## RuCp2 adsorbed on bare ZrN(100), coverage 0.73 per nm², intact
r2SCAN+rVV10 results
remark: partly dissociated, with a bond stretched by over 18%
d_min(Ru_ads-Zr_surf): 2.77 Å
d_min(C_ads-Zr_surf): 2.57 Å
d_min(Ru_ads-N_surf): 1.98 Å
largest change in Ru-C bond length on adsorption: 1.575 Å
largest change in C–C bond distance upon adsorption: -0.035 Å
largest change in C-H bond length on adsorption: 0.012 Å